Computed values

According to harmonic transition-state theory on RPBE//rev-vdW-DF2, conversion of surface-bound cyclo[CCHCHCHCHCH] to cyclo[CCCHCHCHCH] by O adatoms, with OH* as co-product, on Ru(0001) has a common logarithm of the rate constant of the forward reaction in s⁻¹ per site, at 200 °C and unit coverages of -4.8, a common logarithm of the rate constant of the forward reaction in s⁻¹ per site, at 300 °C and unit coverages of -1.7, a common logarithm of the rate constant of the forward reaction in s⁻¹ per site, at 400 °C and unit coverages of 0.5 and a log10 k_b (s⁻¹ per site, unit coverages) at 300 °C of 2.1. According to harmonic transition-state theory on optB88-vdW//rev-vdW-DF2, the elementary step Al(CH3)Cl2* + * → Al(CH3)Cl* + Cl* on Mo(111) (remark: the same calculation in rev-vdW-DF2 missed its lab check on barriers) has a 200 °C forward rate constant, log10(k/s⁻¹) of 9.3, a 300 °C forward rate constant, log10(k/s⁻¹) of 9.9, a 400 °C forward rate constant, log10(k/s⁻¹) of 10.2, a log10 k_b (s⁻¹ per site, unit coverages) at 300 °C of 8.3 and a log10 of the fraction of gas-phase collisions with the surface that lead to reaction at 300 °C of 0.0.